Computed values

compound  symmetry  system  functional  remark  result
Cd6Zn2SSe7  P3m1  neutral Se vacancy (VSe) (site 5 of 7), supercell of 48 atoms  HSE  -  mean radial shift ⟨Δr⟩ of the defect's first neighbours (negative if inward) -0.342 Å; maximum host-atom displacement 0.557 Å
W3Mo13  Amm2  neutral antisite Mo on the W sublattice (MoW) (next to 7 Mo and 1 W), supercell of 32 atoms  r²SCAN  -  mean radial shift ⟨Δr⟩ of the defect's first neighbours (negative if inward) -0.002 Å; maximum host-atom displacement 0.003 Å
Sc4Ir2Pt  R-3m  neutral Sc vacancy (VSc) (11-fold site), supercell of 28 atoms  r²SCAN  -  mean radial shift ⟨Δr⟩ of the defect's first neighbours (negative if inward) -0.069 Å; maximum host-atom displacement 0.291 Å
CaPd2P2  P2/m  neutral Ca vacancy (VCa), supercell of 30 atoms  r²SCAN  -  mean radial shift ⟨Δr⟩ of the defect's first neighbours (negative if inward) -0.011 Å; maximum host-atom displacement 0.038 Å
La7YCo3  P3  neutral La vacancy (site 2 of 3), 33-atom cell  GGA-PBEsol  -  mean radial shift ⟨Δr⟩ of the defect's first neighbours (negative if inward) -0.718 Å; maximum host-atom displacement 0.905 Å
Zr3RuRh2  P4/mmm  neutral Zr vacancy (VZr) (next to 8 Rh), supercell of 24 atoms  r²SCAN  -  mean radial shift ⟨Δr⟩ of the defect's first neighbours (negative if inward) 0.058 Å; maximum host-atom displacement 0.193 Å
Mg3ZrIr4  Im-3m  neutral Zr vacancy (VZr), supercell of 32 atoms  r²SCAN  -  mean radial shift ⟨Δr⟩ of the defect's first neighbours (negative if inward) -0.056 Å; maximum host-atom displacement 0.056 Å
YPd6Al  P4/mmm  neutral Y vacancy (VY), supercell of 32 atoms  r²SCAN  -  mean radial shift ⟨Δr⟩ of the defect's first neighbours (negative if inward) -0.054 Å; maximum host-atom displacement 0.113 Å
Sc3Zr3FeBi2  P-62m  neutral antisite Sc on the Zr sublattice (ScZr), supercell of 27 atoms  r²SCAN  -  mean radial shift ⟨Δr⟩ of the defect's first neighbours (negative if inward) 0.223 Å
PdAu9Ag2  P4/mmm  neutral Au vacancy (site 3 of 4), 24-atom cell  r²SCAN  doubtful: the cell, or its vacuum, may be too small for this result  mean radial shift ⟨Δr⟩ of the defect's first neighbours (negative if inward) -0.029 Å
BaAu2Ga2  P4/nmm  neutral Ga vacancy (VGa) (5-fold site), supercell of 40 atoms  r²SCAN  -  mean radial shift ⟨Δr⟩ of the defect's first neighbours (negative if inward) -0.040 Å; maximum host-atom displacement 0.424 Å
BaRhIrSn2  P4/nmm  neutral antisite Sn on the Rh sublattice (SnRh), supercell of 30 atoms  r²SCAN  -  mean radial shift ⟨Δr⟩ of the defect's first neighbours (negative if inward) 0.166 Å; maximum host-atom displacement 0.170 Å
IrCo5  Cm  neutral antisite Ir on the Co sublattice (IrCo) (site 4 of 5), supercell of 36 atoms  GGA-PBEsol  -  mean radial shift ⟨Δr⟩ of the defect's first neighbours (negative if inward) 0.031 Å; maximum host-atom displacement 0.044 Å
TaVSi2As2  P4mm  neutral antisite Ta on the As sublattice (Ta(As)) (next to 4 As, 4 Ta and 1 V), supercell of 24 atoms  r²SCAN  -  mean radial shift ⟨Δr⟩ of the defect's first neighbours (negative if inward) -0.007 Å; maximum host-atom displacement 0.092 Å
CrIrPt2  P4/mmm  neutral antisite Ir on the Cr sublattice (IrCr), supercell of 32 atoms  GGA-PBEsol  -  mean radial shift ⟨Δr⟩ of the defect's first neighbours (negative if inward) 0.021 Å; maximum host-atom displacement 0.023 Å
Ba2CuWO6  I4/mmm  neutral O vacancy (VO) (6-fold site), supercell of 30 atoms  r²SCAN  -  mean radial shift ⟨Δr⟩ of the defect's first neighbours (negative if inward) 0.042 Å; maximum host-atom displacement 0.399 Å
Al2B5N7  Cm  neutral B vacancy (VB) (site 1 of 3), supercell of 42 atoms  rVV10  -  mean radial shift ⟨Δr⟩ of the defect's first neighbours (negative if inward) 0.175 Å; maximum host-atom displacement 0.292 Å
LaNiRhSn2  P4/nmm  neutral Rh vacancy (VRh), supercell of 30 atoms  r²SCAN  -  mean radial shift ⟨Δr⟩ of the defect's first neighbours (negative if inward) -0.174 Å; maximum host-atom displacement 0.195 Å
Ni2In2Bi  P3m1  neutral antisite Ni on the Bi sublattice (NiBi), supercell of 30 atoms  r²SCAN  -  mean radial shift ⟨Δr⟩ of the defect's first neighbours (negative if inward) -0.199 Å; maximum host-atom displacement 0.654 Å
MnGeCl4  C2/m  neutral antisite Ge on the Mn sublattice (GeMn), supercell of 36 atoms  r2SCAN+rVV10  -  mean radial shift ⟨Δr⟩ of the defect's first neighbours (negative if inward) 0.113 Å; maximum host-atom displacement 0.295 Å
InAl2N2P  Cm  neutral N vacancy (VN) (site 3 of 4), supercell of 36 atoms  r²SCAN  -  mean radial shift ⟨Δr⟩ of the defect's first neighbours (negative if inward) 0.089 Å; maximum host-atom displacement 0.347 Å
Ni4CuIn  F-43m  neutral In vacancy (VIn), supercell of 24 atoms  r²SCAN  not the ground state; doubtful  mean radial shift ⟨Δr⟩ of the defect's first neighbours (negative if inward) -0.064 Å; maximum host-atom displacement 0.242 Å
HfTa2NbC4  Pmm2  neutral Nb vacancy (VNb), supercell of 32 atoms  r²SCAN  -  mean radial shift ⟨Δr⟩ of the defect's first neighbours (negative if inward) 0.053 Å; maximum host-atom displacement 0.085 Å
TaSn2PtSe8  Pm  neutral Se vacancy (VSe) (site 6 of 8), supercell of 36 atoms  r2SCAN+D3(BJ)  -  mean radial shift ⟨Δr⟩ of the defect's first neighbours (negative if inward) 0.233 Å; maximum host-atom displacement 0.305 Å
MgCd3SeTe3  R3m  neutral Te vacancy (VTe) (site 3 of 3), supercell of 32 atoms  r²SCAN  -  mean radial shift ⟨Δr⟩ of the defect's first neighbours (negative if inward) -0.367 Å; maximum host-atom displacement 0.960 Å
Rh2Al3  P-3m1  neutral Al vacancy (VAl) (6-fold site), supercell of 30 atoms  r²SCAN  -  mean radial shift ⟨Δr⟩ of the defect's first neighbours (negative if inward) -0.025 Å; maximum host-atom displacement 0.044 Å
Zr2Ti5NiSi8  Pm  neutral Si vacancy (site 1 of 8), 32-atom cell  r²SCAN  -  mean radial shift ⟨Δr⟩ of the defect's first neighbours (negative if inward) 0.129 Å; maximum host-atom displacement 1.001 Å
Mg9LaRh3  P-1  neutral Rh-on-Mg antisite (next to 8 Mg and 2 Rh), 26-atom cell  r²SCAN  -  mean radial shift ⟨Δr⟩ of the defect's first neighbours (negative if inward) -0.099 Å; maximum host-atom displacement 0.198 Å
YScNb2Ge2  P4mm  neutral Ge vacancy (VGe) (next to 4 Nb, 1 Sc and 4 Y), supercell of 24 atoms  r²SCAN  -  mean radial shift ⟨Δr⟩ of the defect's first neighbours (negative if inward) -0.015 Å; maximum host-atom displacement 0.127 Å
Sc2HfS4  Cmmm  neutral S vacancy (VS) (4-fold site), supercell of 28 atoms  r²SCAN  -  mean radial shift ⟨Δr⟩ of the defect's first neighbours (negative if inward) -0.024 Å; maximum host-atom displacement 0.093 Å
Cd3ZnS3Se  Amm2  neutral S-on-Se antisite, 32-atom cell  HSE  -  mean radial shift ⟨Δr⟩ of the defect's first neighbours (negative if inward) -0.082 Å; maximum host-atom displacement 0.091 Å
PbSe3  Pnma  neutral Se vacancy (VSe) (2-fold site), supercell of 32 atoms  r²SCAN  -  mean radial shift ⟨Δr⟩ of the defect's first neighbours (negative if inward) -0.064 Å; maximum host-atom displacement 0.484 Å